{"compound": "trigonal InGaSeS", "space_group": "P3m1", "system": "under an applied pressure of 4 GPa", "method": "PBE+D3(BJ)", "volumetric strain [%]": -9.031}
{"compound": "tetragonal ordered Hf0.25Zr0.75Se2", "space_group": "P-4m2", "system": "under an applied pressure of 1 GPa", "method": "DFT (LDA)", "volumetric strain [%]": -1.068}
{"compound": "trigonal AlB2N3", "space_group": "P3m1", "system": "under an applied pressure of 1 GPa", "method": "rev-vdW-DF2", "volumetric strain [%]": -6.368}
{"compound": "rhombohedral PbVN2 (lead vanadium nitride)", "space_group": "R-3m", "system": "under an applied pressure of 12 GPa", "method": "DFT-PBEsol", "volumetric strain [%]": -6.986}
{"compound": "hexagonal TiB2", "system": "under an applied pressure of 12 GPa", "method": "DFT-PBEsol", "volumetric strain [%]": -4.118}
{"compound": "rhombohedral GeTe", "system": "under an applied pressure of 1.5 GPa", "method": "DFT-r2SCAN", "volumetric strain [%]": -4.167}
{"compound": "CdGeAs4P2", "space_group": "P-6m2", "system": "at 3 GPa", "method": "DFT-PBEsol", "volumetric strain [%]": -3.395}
{"compound": "tetragonal ordered PbS0.8Se0.2", "space_group": "I4/mmm", "system": "under an applied pressure of 1.5 GPa", "method": "DFT (LDA)", "volumetric strain [%]": -2.339}
{"compound": "NbCl4", "space_group": "C2/m", "system": "at 1 GPa", "method": "PBE+D3(BJ)", "remark": "doubtful", "volumetric strain [%]": -5.205}
{"compound": "norsethite BaMgC2O6", "space_group": "R-3c", "system": "under an applied pressure of 8 GPa", "method": "DFT-PBE", "volumetric strain [%]": -9.785}
{"compound": "tetragonal PbGeTi2O6", "space_group": "P4/mmm", "system": "under an applied pressure of 5 GPa", "method": "DFT-PBEsol", "volumetric strain [%]": -2.428}
{"compound": "rhombohedral InCu7O4 (indium copper oxide)", "space_group": "R-3m", "system": "under an applied pressure of 2 GPa", "method": "DFT-PBE", "volumetric strain [%]": -2.891}
{"compound": "tetragonal Sn5S2SeTe2", "space_group": "I4mm", "system": "under an applied pressure of 6 GPa", "method": "DFT-PBE", "volumetric strain [%]": -12.08}
{"compound": "Cu6Ir3Pt", "space_group": "P-6m2", "system": "at 4 GPa", "method": "DFT-PBEsol", "volumetric strain [%]": -1.675}
{"compound": "hexagonal BaTiS3", "space_group": "P63/mmc", "system": "under an applied pressure of 3 GPa", "method": "DFT-PBE", "volumetric strain [%]": -5.881}
{"compound": "rhombohedral BaTi2HfO6 (barium titanium hafnium oxide)", "space_group": "R32", "system": "under an applied pressure of 3 GPa", "method": "DFT-PBEsol", "volumetric strain [%]": -1.871}